Simulation summary

[r2SCAN+rVV10] Pt cluster of 6 atoms on β-Si₃N₄(101̄0) carrying 4.5 NH₂/nm² and 4.5 NH/nm², unreacted adsorbed state (remark: this method missed its lab check; an atom lies within the surface; a lower flat form between the capping groups may have been missed; rests on an intact structure that is metastable against reacting with the surface; the flat form isn't level): heaped or upright form energy, taken relative to the flat-lying form = 0.51 eV